Q: What does harmonic transition-state theory on RPBE//rev-vdW-DF2 give for CH2C(CH)CH2(a) → CH2C(C)CH2(a) + H(a) on the Ru(10-11) facet?
A: The log10 of the rate constant of the forward reaction in s⁻¹ at 200 °C is 11.6, the log10 of the rate constant of the forward reaction in s⁻¹ at 300 °C is 11.9, the log10 of the rate constant of the forward reaction in s⁻¹ at 400 °C is 12.1 and the log10 of the reverse rate constant in s⁻¹ at 300 °C, per site at unit coverages is 5.9.